Compound; Space group; System; Method; Remark; Surface formation energy [J/m^2]
Ba2ThAg2Se5; C2/m; (100) surface, 12.7 Å film; HSE06; -; 0.4
GaInAuCa; Cmc21; (1 1 0)-oriented surface, 12.5 Å film; PBEsol; -; 1.0
AuLa5; P4/mmm; (1 1 0)-oriented surface, 10.5 Å film; r2SCAN; -; 0.7
BiSr2F2; I4/mmm; (1 0 1)-oriented surface, 15.5 Å film; HSEsol; doubtful: it includes the strain energy of another functional's geometry; 0.6